DFT results

- Ga2O3 in the amorphous state, Ga atom (bonded to 4 O; 3.41 Å from the defect) at interstitial H (charge -1; as H on metal; nearest metals Ga at 1.6 Å, Ga at 1.9 Å, Ga at 2.9 Å, Ga at 3.0 Å and Ga at 3.4 Å): DFT-r2SCAN (remark: such values missed their lab check; a learned potential made the glass; usually not the lowest form at this charge; includes a lasting rearrangement of the glass) C_Q(⁷¹Ga) -27.6 MHz, η (EFG) 0.46
- amorphous multicomponent oxide with In, Ga and Zn cations in a mole ratio of 1:4:1, Ga atom (bonded to 4 O; 2.91 Å from the defect) at interstitial H (charge -1; as H on metal; nearest metals Zn at 1.6 Å, Ga at 1.8 Å, Ga at 2.4 Å, Ga at 2.8 Å and Ga at 2.9 Å): DFT-r2SCAN (remark: such values missed their lab check; a learned potential made the glass; usually not the lowest form at this charge; includes a lasting rearrangement of the glass) C_Q(⁷¹Ga) -13.3 MHz, η (EFG) 0.76
- a-GaZnO (Ga:Zn = 2:1), Ga atom (bonded to 4 O; 3.92 Å from the defect) at an O vacancy (charge 0; the missing O was bonded to 2 Ga and 1 Zn; nearest metals Ga at 1.5 Å, Ga at 1.6 Å, Zn at 2.4 Å, Zn at 3.1 Å and Ga at 3.2 Å): DFT-r2SCAN (remark: such values missed their lab check; a learned potential made the glass) C_Q(⁷¹Ga) -14.2 MHz, η (EFG) 0.38
- amorphous multicomponent oxide with In, Ga and Zn cations in a mole ratio of 1:2:1, Ga atom (bonded to 6 O; 3.96 Å from the defect) at an O vacancy holding one H (charge +1; as H on metal; the missing O was bonded to 2 Ga and 1 Zn; nearest metals Ga at 1.7 Å, Zn at 2.2 Å, Ga at 2.9 Å, Ga at 3.0 Å and Zn at 3.3 Å): DFT-r2SCAN (remark: such values missed their lab check; a learned potential made the glass; includes a lasting rearrangement of the glass) C_Q(⁷¹Ga) 12.1 MHz, η (EFG) 0.78
- amorphous In-Ga oxide (In:Ga = 1:1), Ga atom (bonded to 4 O; to 5 O without the defect; 2.18 Å from the defect) at an O vacancy (charge +2; the missing O was bonded to 3 Ga; nearest metals Ga at 2.2 Å, Ga at 2.2 Å, Ga at 2.8 Å, Ga at 2.9 Å and Ga at 3.5 Å): DFT-r2SCAN (remark: such values missed their lab check; a learned potential made the glass) C_Q(⁷¹Ga) 16.9 MHz, η (EFG) 0.73
- a-GaZnO (Ga:Zn = 5:1), Ga atom (bonded to 5 O; 3.88 Å from the defect) at interstitial H (charge -1; as H on metal; nearest metals Ga at 1.6 Å, Ga at 1.6 Å, Ga at 2.9 Å, Ga at 3.0 Å and Ga at 3.3 Å): LAK on r2SCAN geometries (remark: such values missed their lab check; a learned potential made the glass; usually not the lowest form at this charge) C_Q(⁷¹Ga) -15.4 MHz
- amorphous multicomponent oxide with In, Ga and Zn cations in a mole ratio of 1:3:2, Ga atom (bonded to 4 O at 1.83 to 1.85 Å) (the higher in coupling of 2 such), quenched structure 8, no defects: LAK on r2SCAN geometries (remark: such values missed their lab check; a learned potential made the glass) C_Q(⁷¹Ga) 21.4 MHz
- amorphous multicomponent oxide with In, Ga and Zn cations in a mole ratio of 2:3:1, Ga atom (bonded to 4 O; 3.09 Å from the defect) at interstitial H (charge -1; as H on metal; nearest metals Zn at 1.6 Å, Zn at 1.8 Å, In at 2.6 Å, Ga at 3.1 Å and Ga at 3.4 Å): HSE06 on r2SCAN geometries (remark: such values missed their lab check; a learned potential made the glass; usually not the lowest form at this charge; includes a lasting rearrangement of the glass) C_Q(⁷¹Ga) 19.6 MHz
- a-GaZnO (Ga:Zn = 1:1), Ga atom (bonded to 5 O; 3.89 Å from the defect) at an O vacancy holding two H (charge 0; as two H on metals; the missing O was bonded to 2 Ga and 1 Zn; nearest metals Ga at 1.8 Å, Ga at 1.9 Å, Zn at 2.4 Å, Zn at 2.6 Å and Ga at 3.4 Å): HSE06 on r2SCAN geometries (remark: such values missed their lab check; a learned potential made the glass; includes a lasting rearrangement of the glass) C_Q(⁷¹Ga) -25.9 MHz
- amorphous In-Ga oxide (In:Ga = 1:5), Ga atom (neighbours O at 1.89, 1.94, 1.97 and 2.04 Å; H at 1.58 Å; nearest metal Ga at 2.96 Å; 1.58 Å from the defect) at interstitial H (charge -1; as H on metal; nearest metals Ga at 1.6 Å, Ga at 1.9 Å, Ga at 2.6 Å, Ga at 2.9 Å and Ga at 3.0 Å): LAK on r2SCAN geometries (remark: such values missed their lab check; a learned potential made the glass; usually not the lowest form at this charge) C_Q(⁷¹Ga) -22.4 MHz, η (EFG) 0.70
- a-InGaO (In:Ga = 2:1), Ga atom (bonded to 4 O at 1.85 to 1.92 Å), quenched structure 5, no defects: r2SCAN with semicore states (remark: such values missed their lab check; a learned potential made the glass) C_Q(⁷¹Ga) 20.5 MHz
- a-InGaO (In:Ga = 1:2), Ga atom (bonded to 4 O; to 5 O without the defect; 2.02 Å from the defect) at an O vacancy (charge +2; the missing O was bonded to 1 In and 2 Ga; nearest metals Ga at 2.0 Å, Ga at 2.3 Å, In at 2.5 Å, Ga at 2.9 Å and Ga at 3.1 Å): HSE06 on r2SCAN geometries (remark: such values missed their lab check; a learned potential made the glass) C_Q(⁷¹Ga) 16.3 MHz
- InGaZnO4 in the amorphous state, Ga atom (bonded to 4 O; 2.96 Å from the defect) at an O vacancy with one H 3.5 Å away (charge -1; as H on metal; the missing O was bonded to 3 In and 1 Ga; the metals nearest to the vacant site are In at 1.6 Å, In at 1.8 Å, In at 2.2 Å, Zn at 3.5 Å and Ga at 3.6 Å): HSE06 on r2SCAN geometries (remark: such values missed their lab check; a learned potential made the glass; metals trap two of the electrons, and in HSE06 such forms are almost never as stable as charge +1) C_Q(⁷¹Ga) 22.0 MHz
- amorphous multicomponent oxide with In, Ga and Zn cations in a mole ratio of 3:2:1, Ga atom (bonded to 4 O at 1.84 to 1.94 Å), quenched structure 3, no defects: LAK on r2SCAN geometries (remark: such values missed their lab check; a learned potential made the glass) C_Q(⁷¹Ga) 13.4 MHz
- amorphous multicomponent oxide with In, Ga and Zn cations in a mole ratio of 1:1:2, Ga atom (bonded to 4 O; to 5 O without the defect; 2.43 Å from the defect) at an O vacancy holding two H (charge +2; as one H on metal and a hydroxyl; the missing O was bonded to 1 In, 1 Ga and 2 Zn; nearest metals Zn at 2.0 Å, Zn at 2.0 Å, In at 2.2 Å, Ga at 2.4 Å and Zn at 3.4 Å): LAK on r2SCAN geometries (remark: such values missed their lab check; a learned potential made the glass) C_Q(⁷¹Ga) -16.9 MHz
- amorphous In-Ga-Zn oxide (In:Ga:Zn = 5:1:6), Ga atom (bonded to 4 O at 1.82 to 1.94 Å), defect-free, quenched sample 5: r2SCAN with semicore states (remark: such values missed their lab check; a learned potential made the glass) C_Q(⁷¹Ga) 24.0 MHz